Task: estimate the r²SCAN result for Al substituting for Ru at the Σ5 (310)[001] symmetric tilt grain boundary in CsCl-type RuAl (1.18 solute atoms per nm²) (remark: not checked against measurements).
Answer: E_seg (best site, relative to the matching site in bulk RuAl, negative if bound) -0.97 eV